Computed values

| crystal | space group | case | method | result |
|---|---|---|---|---|
| NbW7 | P4/mmm | - | r2SCAN+rVV10 | density of states N(E) averaged over approximately EF ± 0.4 eV 0.375 states/eV per atom |
| Ba2Ga3Ge | P6/mmm | - | r2SCAN | density of states N(E) averaged over approximately EF ± 0.4 eV 0.420 states/eV per atom; mixing energy relative to BaGa2 and BaGe2 in the P6/mmm structure -65.76 meV atom⁻¹ |
| ordered LaGa0.5Al3.5 | No. 99 | Y atom occupying a La lattice site (next to 12 Al and 4 Ga), sublattice concentration 1/8 | r2SCAN | density of states N(E) averaged over approximately EF ± 0.4 eV 0.432 states/eV per atom |
| W9SnPt17 | No. 44 | - | HISS | density of states N(E) averaged over approximately EF ± 0.4 eV 0.400 states/eV per atom |
| YSc2Zn | P4/mmm | - | r2SCAN+rVV10 | density of states N(E) averaged over approximately EF ± 0.4 eV 1.149 states/eV per atom |
| SrMg2Zn9 | No. 12 | neutral He at an interstitial site, 36-atom simulation cell | GAM | density of states N(E) averaged over approximately EF ± 0.4 eV 0.285 states/eV per atom |
| Nb5Se4 | I4/m | Hf substituting for Nb (12-fold site), 1 in 15 | MS-B86bl | density of states N(E) averaged over approximately EF ± 0.4 eV 0.539 states/eV per atom |
| LaPt2Au2 | No. 71 | - | PBEsol | density of states N(E) averaged over approximately EF ± 0.4 eV 0.380 states/eV per atom; Voigt–Reuss–Hill shear modulus 20.03 GPa; E_Hill 57.36 GPa; ω_max(Γ) of the simulation cell 195.9 cm⁻¹; Poisson's ratio νH in the Hill approximation 0.432; vL (polycrystal) 3.289 km s⁻¹ |
| Pd2Sn4Sb | R-3m | Ag substituting for Pd, 1 in 8 | HSE06 | density of states N(E) averaged over approximately EF ± 0.4 eV 0.380 states/eV per atom |
| Sr2Zn7Al | No. 115 | neutral native Al interstitial, 30-atom simulation cell | LDA | density of states N(E) averaged over approximately EF ± 0.4 eV 0.434 states/eV per atom |
| SrCa2Cu2 | No. 127 | La atom occupying a Sr lattice site, sublattice concentration 1/6 | r2SCAN+D4 | density of states N(E) averaged over approximately EF ± 0.4 eV 0.682 states/eV per atom |
| AlB3N3As | No. 6 | neutral N vacancy (site 2 of 3), 32-atom simulation cell | MS-B86bl | density of states N(E) averaged over approximately EF ± 0.4 eV 0.091 states/eV per atom |
| PtPdAuBi | No. 216 | Mg atom occupying a Bi lattice site, sublattice concentration 1/8 | r2SCAN+SOC | density of states N(E) averaged over approximately EF ± 0.4 eV 0.427 states/eV per atom |
| ZrAsS | C2/m | neutral N interstitial, 30-atom cell | HSE06 | density of states N(E) averaged over approximately EF ± 0.4 eV 0.091 states/eV per atom |
| Nb3CN2 | No. 36 | neutral N-on-C antisite defect, 24-atom simulation cell | HSE06 | density of states N(E) averaged over approximately EF ± 0.4 eV 0.263 states/eV per atom |
| UNI | - | neutral I vacancy in a sheet, 24-atom cell | PBEsol | density of states N(E) averaged over approximately EF ± 0.4 eV 1.515 states/eV per atom; spin polarisation in the vicinity of the Fermi level 93.77 %; total spin moment per cell 17 Bohr magnetons; max. atomic spin moment ms 1.567 Bohr magnetons |